Computed values

When Rh3Al (P4/mbm) is calculated with PBEsol, the formation energy is -0.46 eV/atom.
We ran rev-vdW-DF2 on silver lithium gallium fluoride (Ag2LiGaF6) (Fm-3m, no. 225) and found that its formation energy is -2.09 eV/atom.